formula  case  method  remark  adlayer thickness from the outermost atom of the uncoated surface to that of the adsorbates, disregarding hydrogen [angstrom]
clean ruthenium (0001) surface  ordered monolayer of the phosphonic acid C11H26NO3P (R-PO(OH)2 → RPO3H* + ½ H2, R = 11-aminoundecyl), 3.97 molecules per square nanometre, with 1 in the computational cell  rev-vdW-DF2  this kind of calculation missed its lab check  13.6
clean cobalt (0001) surface  ordered monolayer of the alcohol C4H10O (R-OH → RO* + ½ H2, R = butyl), 3.81 molecules per square nanometre, with 1 in the computational cell  rev-vdW-DF2  this kind of calculation missed its lab check  5.0
clean TiN(100) surface  ordered monolayer of the carboxylic acid C5H10O2 (R-COOH → RCOO* + ½ H2, R = butyl), 3.2 molecules per square nanometre, with 2 in the computational cell  rev-vdW-DF2  this kind of calculation missed its lab check  4.6
bare Cu(111)  ordered monolayer of the carboxylic acid C12H25NO2 (R-COOH → RCOO* + ½ H2, R = 11-aminoundecyl), 3.64 molecules per nm², 1 per cell  rev-vdW-DF2  this kind of calculation missed its lab check  12.6